2H-AlN, B dopant on an Al site paired with a C dopant on a N site, charge 0, spin 1/2, about C1 symmetry, nucleus: N with 4 Al at 1.89 to 1.91 Å, 3.03 Å from the atom with the most spin; HSE; ¹⁴N A-tensor eigenvalue of smallest magnitude 4.11 MHz; nitrogen-14 hyperfine interaction tensor eigenvalue with the middle absolute value 4.17 MHz; largest-magnitude principal component of the nitrogen-14 hyperfine interaction 12.4 MHz; core spin-polarisation contribution to the ¹⁴N Fermi contact term -2.59 MHz
zinc-blende BN, Si dopant on a B site paired with a missing N atom, charge -1, spin 1/2, about C1 symmetry, nucleus: N with 4 B at 1.55 to 1.58 Å, 1.55 Å from the atom with the most spin; HSE; ¹⁴N A-tensor eigenvalue of smallest magnitude 8.61 MHz; nitrogen-14 hyperfine interaction tensor eigenvalue with the middle absolute value 8.64 MHz; largest-magnitude principal component of the nitrogen-14 hyperfine interaction 15.4 MHz; core spin-polarisation contribution to the ¹⁴N Fermi contact term -1.53 MHz
wurtzite GaN (space group P63mc), Fe dopant on a Ga site paired with a Zn dopant on a Ga site, charge 0, spin 2, about C1 symmetry, nucleus: N with 1 Fe at 1.95 Å and 3 Ga at 1.95 to 1.97 Å, 1.95 Å from the atom with the most spin; HSE; ¹⁴N A-tensor eigenvalue of smallest magnitude 5.02 MHz; nitrogen-14 hyperfine interaction tensor eigenvalue with the middle absolute value 6.13 MHz; largest-magnitude principal component of the nitrogen-14 hyperfine interaction 10.0 MHz; core spin-polarisation contribution to the ¹⁴N Fermi contact term -1.83 MHz